PBEsol run on CoNiInSb [Pmma], neutral B interstitial, 32-atom cell finished: maximum host-atom displacement = 0.560 Å
r²SCAN run on matlockite-type BaFCl [P4/nmm, No. 129], Baᵢ (q = 0), supercell size: 24 atoms finished: maximum host-atom displacement = 2.139 Å